Formula	Space group	System	Theory	Remark	Calculated energy band gap [eV]
Co3Zn2B2	Cmmm, No. 65	(001)-layered antiferromagnetic order	HSE06	doubtful: the cell isn't fully relaxed	0.0
NaLiHfTeO6	R3, No. 146	-	HSE06	-	4.9
ordered Hf0.75Ti0.25Fe2	R3m, No. 160	(10-10) in-plane biaxial strain of +1.5%	r2SCAN	doubtful	0.0
ordered ScAs0.75P0.25	Pm-3m, No. 221	-	r2SCAN+SOC	-	0.0
In2GaAs3	P-4m2, No. 115	-	HSE06	-	0.5
La6ZrNbBi10	P-31m, No. 162	-	PBEsol	-	0.0
C8H8Br4	P2_1/c, No. 14	under 2 GPa	DD-PBE0	-	5.5
Ba3ZnP2O	P4/mmm, No. 123	-	ωB97X	-	5.7
BiAsTe	Pnma, No. 62	-	HSE06	-	0.5
FePd8Cu2	C2/m, No. 12	(001) in-plane biaxial strain of +1%	PBEsol	-	0.0
NbSeSH	R3m, No. 160	-	DD-r2SCANH	-	2.2
Ti2MnPt2CoAl2	C2, No. 5	-	HSE06	not the ground state	0.0
VNiSi	Pnma, No. 62	-1.2% uniaxial strain parallel to [001]	PBEsol	-	0.0
ZrPt3	Pm-3m	on the lattice of LaPt3	PBEsol	-	0.0
PS3F	Pc, No. 7	(100) in-plane biaxial strain of +3.6%	HLE17	-	2.7
Sc3ZnO	Cmcm	-	HSE06	-	0.0
LaMoO4	I4_1/a, No. 88	-	r2SCAN	-	0.5
Ba2YInAg2S2Se4	C2/m, No. 12	+0.75% uniaxial strain parallel to [100]	r2SCAN	-	1.0
CoTeMoO6	P21212	-	HSE06	not the ground state	3.3
CuAsSe4	C2/m, No. 12	under +1.8% shear between [100] and [010]	r2SCAN	-	0.0
ordered MgGe0.5Sn1.5O3	Cm, No. 8	with the lattice vectors of Mg2CdSn3O6	HSE06	-	1.8
ordered Ba0.5Ca0.5Mn2As2	Pm, No. 6	(001) biaxial strain, ε_∥ = +2%, ε_⊥ = 0	HSE06	-	0.0
Mg6Pt2Ag	P-3m1, No. 164	-	HSE06	-	0.0
ordered CaSi0.25Ge0.75	Cm, No. 8	-	HSE06	-	0.0